First-principles data

PBEsol gives Cu2S2Se2SnZn (space group Cmm2) a bulk modulus of 73 GPa.
r2SCAN+D3(BJ)-ATM predicts that MgO2Sr (space group P3_121) has a direction-averaged hole mass mh (harmonic mean) of 3.286 m0.
EAM (force field) predicts that Au3CuAg2 (space group C2/m) has a cell volume per atom of 16.1 A^3/atom.
LDA gives AlIrMgZr (space group F-43m) a static dielectric constant ε0 of 36.9.
PET-OMAD-S (machine-learned potential) gives Cd6Si2N (space group Fm-3m) (remark: without LO-TO splitting) an ω_max(Γ) of 347 cm-1.
HLE16 gives FK2NbO3 (space group I4mm) a computed energy band gap of 1.72 eV.
PET-OMAD-S (machine-learned potential) predicts that Si2TiW (space group P4mm) (remark: without LO-TO splitting) has an ω_max(Γ) of 413 cm-1.
LDA gives HfSn2 (space group Cmcm) a cell volume per atom of 21.7 A^3/atom.
PBEsol predicts that CuCrO2 (space group Cmcm) (+3% uniaxial strain along [100], other dimensions held) has an avg. NN distance rNN of 1.877 Å, a shortest Cu–neighbor distance in the first coordination shell of 1.844 Å and a maximum distance from Cu to its first-shell neighbors of 1.844 Å.
r2SCAN gives AgK2Rb2F5 (space group C2/m) a CBM effective mass of 0.65 m0.
PBEsol predicts that AsCaMgSbSr (space group Cmc2_1) has a Debye temperature derived from elastic moduli of 266.2 K.
PET-OMAD-S (machine-learned potential) predicts that B11 AuTi (space group P4/nmm) has a shear modulus (VRH average) of 68.93 GPa, a Young's modulus (Voigt–Reuss–Hill average) of 179.2 GPa, a VRH Poisson's ratio of 0.300, a polycrystalline P-wave velocity of 4.413 km s⁻¹, a transverse elastic wave velocity in the polycrystal of 2.358 km s⁻¹ and a Debye temperature derived from elastic moduli of 308.6 K.